Calculated properties

Al/Ru-terminated RuAl(110) with adsorbed Al(CH3)ClF by detailed balance with unit sticking on r2SCAN+rVV10//rev-vdW-DF2 (remark: the same calculation in rev-vdW-DF2 missed its lab check on binding energies; the slab's lower magnetic state isn't used) => log10 of the desorption rate constant in s⁻¹ at 200 °C -5.3, log10 of the desorption rate constant in s⁻¹ at 300 °C -1.3, log10 of the desorption rate constant in s⁻¹ at 400 °C 1.4
amorphous WO3, reaction W-O + H2O → W-OH + H-O of one molecule with one W-O bond, at one 1.69 Å bond picked as typical, with the attacked W bonded to 5 O, and the leaving O to 1 W by PBE0-D3(BJ) on r2SCAN+rVV10 geometries (remark: not checked against measurements; a learned potential made the glass; its cells are open ones, with large voids; the search is unsure in glasses with a metal) => ΔE(free molecule + empty glass → pre-reaction complex) -0.55 eV
amorphous 3:2:1 indium-gallium-zinc oxide, O atom (bonded to 3 In and 1 Ga; 2.31 Å from the defect) at interstitial H (charge +1; as a hydroxyl; nearest metals Ga at 2.4 Å, In at 2.5 Å, In at 2.8 Å, In at 2.9 Å and In at 3.0 Å) by LAK on r2SCAN geometries (remark: such values missed their lab check; a learned potential made the glass) => ¹⁷O quadrupolar coupling constant C_Q 4.05 MHz
the reaction HCOOH* → COOH* + H* on Ru(0001) precovered with 9.8 O per nm², 1.02 nm² cell by rev-vdW-DF2 (remark: this method missed its lab check on clean surfaces' barriers; the barrier may be too high, as the path starts above the reactants' lowest state; any barrier to entering the layer is left out) => apparent activation energy relative to the gas-phase reactant 0.14 eV
amorphous 2:3:1 indium-gallium-zinc oxide, Ga atom (bonded to 5 O; 3.81 Å from the defect) at an O vacancy (charge +2; the missing O was bonded to 1 In and 2 Ga; nearest metals Ga at 2.3 Å, Ga at 2.4 Å, In at 2.6 Å, Zn at 2.8 Å and Ga at 3.1 Å) by DFT-r2SCAN (remark: not checked against measurements; a learned potential made the glass; includes a lasting rearrangement of the glass; without the cell's charged background, about 0.2 eV higher per unit of positive charge; with the core hole its sign may differ) => Ga 1s BE shift (initial state only) vs. mean Ga BE of the defect-free film 0.19 eV, ΔEB(Ga 1s, initial state) with respect to the same site in the defect-free cell -0.02 eV
Pd2Al3 (P-3m1), free-standing 2.06 nm thick (0001) film, 20 atomic layers, both faces Al-terminated and cut 1.02 Å above the next Pd layer, 300 K, current along [11-20] by PBEsol on rescaled r2SCAN geometries (remark: not checked against measurements) => ballistic electrical conductance per unit transverse length 14.0 G₀/nm, G_ballistic/A 0.525 ×10¹⁵ S/m², ballistic conductance per unit area relative to bulk 0.941, conductivity relative to bulk at the same constant relaxation time 0.963
the gas-phase ligand exchange AlH(CH3)2 + SnCl4 → AlH(CH3)Cl + Sn(CH3)Cl3 by CCSD(T)//ωB97X-D3(BJ) (remark: not checked against measurements; its basis overbinds saddles with such heavy atoms, so the barrier is probably too low) => Δ‡H at 298 K (singlet PES, referenced to separated reactants) -3.4 kJ mol⁻¹
isolated slab with 6 metal-atom layers built from bulk ferroelectric Pca21 ZrO2 in the (111) orientation, polar axis c, with 1 × (OH⁻ added on the positive face and H⁺ added on the negative face), doped with 1 Ti for Zr per 46 Å² cell, dopants in the outermost cation layer at the polarization's positive face by r2SCAN+rVV10 (remark: not checked against measurements) => mean bond-vector displacement upon doping in cation plane 1, counted from the positive polarization face 0.16 Å, mean bond-vector displacement upon doping in cation plane 2, counted from the positive polarization face 0.04 Å, mean bond-vector displacement upon doping in cation plane 3, counted from the positive polarization face 0.01 Å, mean bond-vector displacement upon doping in cation plane 4, counted from the positive polarization face 0.00 Å, mean bond-vector displacement upon doping in cation plane 5, counted from the positive polarization face 0.00 Å, mean bond-vector displacement upon doping in cation plane 6, counted from the positive polarization face 0.00 Å
amorphous 3:1:1 indium-gallium-zinc oxide, In atom (bonded to 5 O; 3.87 Å from the defect) at interstitial H (charge -1; as H on metal; nearest metals In at 1.9 Å, In at 2.0 Å, Zn at 2.7 Å, Ga at 2.9 Å and In at 3.4 Å) by DFT-r2SCAN (remark: not checked against measurements; a learned potential made the glass; usually not the lowest form at this charge; without the cell's charged background, about 0.2 eV higher per unit of positive charge; with the core hole its sign may differ) => In 1s BE shift (initial state only) vs. mean In BE of the defect-free film 0.11 eV, ΔEB(In 1s, initial state) with respect to the same site in the defect-free cell 0.07 eV
amorphous indium-gallium oxide (1:5 In:Ga), H atom (neighbours Ga at 1.53 Å (which has 3 O), Ga at 1.93 Å (3 O); nearest O at 2.62 and 2.74 Å; H at 1.89 Å) at an O vacancy holding two H (charge 0; as two H on metals; the missing O was bonded to 1 In and 2 Ga; nearest metals Ga at 1.6 Å, Ga at 2.1 Å, In at 2.4 Å, Ga at 3.2 Å and Ga at 3.6 Å) by HSE06 on r2SCAN geometries (remark: such values missed their lab check, which had only other elements; a learned potential made the glass) => C_Q (e²qQ/h) of ²H 0.102 MHz, EFG asymmetry parameter η 0.06
ScAl (Pm-3m), vacancy-assisted cadmium migration, substituting for Sc, as a complex with a vacant Sc site by RPBE on r2SCAN geometries (remark: the same calculation in r2SCAN missed its lab check; the whole cell distorts, so it may depend on the cell's size; an upper bound) => activation energy of diffusion at a fixed vacancy concentration 1.19 eV
amorphous HfO2 with 6.7 F atoms/nm², F atom (bonded to C, and to Hf of the surface) of intact adsorbed CHF3, adsorbate coverage of 0.84 per nm² by PBEsol ΔSCF on r2SCAN+rVV10 geometries (remark: its lab check passed, but had no case like this; one small patch, and a learned potential made the glass; the surface is metastable, as it has a lower form) => F 1s binding energy (referenced to the vacuum level of the adsorbate-free surface, calibrated to one measured line) 694.12 eV